Mo2W3Si10 (Fmmm)
functional: r2SCAN
lattice constant a: 4.540 Å
lattice constant b: 7.810 Å
lattice constant c: 22.69 Å
density: 8.455 g/cm³
mean distance to the nearest neighbour: 2.586 Å
shortest distance between two atoms: 2.573 Å

face-centered cubic Pd, Cd_Pd center, 1 out of 27
functional: PBEsol
lattice constant a: 3.885 Å
mean distance from the doped site to its 12 nearest neighbours: 2.759 Å
change in volume per atom: 0.958 %

SnGe3Si2N8 (Pm), Al substituting for Ge (site 2 of 3), 1 in 6
functional: PBE
lattice constant a: 7.942 Å
lattice constant b: 3.103 Å
lattice constant c: 8.120 Å
mean distance from the doped site to its 4 nearest neighbours: 1.840 Å
change in volume per atom: 0.500 %

Cu2Co (I4/mmm)
functional: PBEsol
lattice constant a: 2.459 Å
lattice constant c: 11.03 Å
density: 9.265 g/cm³
mean distance to the nearest neighbour: 2.459 Å
shortest distance between two atoms: 2.459 Å

GeSi2N4 (R3m), C substituting for N (site 3 of 4), 1 in 16
functional: r2SCAN
lattice constant a: 5.578 Å
lattice constant c: 13.86 Å
mean distance from the doped site to its 4 nearest neighbours: 1.951 Å
change in volume per atom: 1.142 %

β-La
functional: PBEsol
lattice constant a: 5.151 Å
density: 6.750 g/cm³
mean distance to the nearest neighbour: 3.642 Å
mean distance from La to its 12 nearest neighbours: 3.642 Å
experiment: a = 5.303 Å (β, fcc, above 310 C), density 6.19 g/cm³ (ccp, 298 K)

ZrBr3 (P6_3/mcm), I_Br center, doped with 5.56% iodine
functional: PBE+D3(BJ)
lattice constant a: 6.781 Å
lattice constant c: 6.207 Å
mean distance from the doped site to its 2 nearest neighbours: 2.879 Å
change in volume per atom: 2.008 %

Al7Ga (R-3m)
functional: LDA
lattice constant a: 2.811 Å
lattice constant c: 55.81 Å
density: 3.373 g/cm³
mean distance to the nearest neighbour: 2.811 Å
shortest distance between two atoms: 2.811 Å

In2Sc3N5 (R-3m), Cd_In center, 1 out of 6
functional: LDA
lattice constant a: 3.208 Å
lattice constant c: 38.49 Å
mean distance from the doped site to its 6 nearest neighbours: 2.360 Å
change in volume per atom: 0.309 %

Zn3Cd2MgO6 (R3), Cu_Cd center (site 2 of 2), 1 out of 4
functional: PBE
lattice constant a: 5.857 Å
lattice constant c: 16.24 Å
mean distance from the doped site to its 4 nearest neighbours: 2.003 Å
change in volume per atom: -2.780 %

CaLi2SiO4 (I-42m)
functional: r2SCAN
lattice constant a: 5.032 Å
lattice constant c: 6.454 Å
experiment: a = 5.047, c = 6.486 Å (tetragonal I-42m)

Zn2MgTe3 (Cm), Al_Mg center (site 2 of 2), doped with 16.7% aluminum
functional: r2SCAN
lattice constant a: 16.31 Å
lattice constant b: 4.397 Å
lattice constant c: 10.52 Å
mean distance from the doped site to its 4 nearest neighbours: 2.665 Å
change in volume per atom: 0.016 %